Simulation summary

Within TASK, Cd2Mg6S5Te3 [P3m1] (+0.5% biaxial strain in the (0001) plane) is found to have a hole mass (harmonic mean over directions) of 0.422 m_e.
Co₅P₂Y₂ [P4/mmm] was studied in SevenNet-0 (machine-learned potential), where its volume equals 14 Å³/atom.
Within PBEsol, Hg₂MgTe₄Zn [R3m] (R3m atomic arrangement with 20% mixed pairs) is found to have an energy relative to the R3m order with 40% unlike pairs of 1.164 meV/atom.
Within MS0, Cd5HgS5Te [P3m1] (at 4 GPa) is found to have a volume of 25 Å³/atom.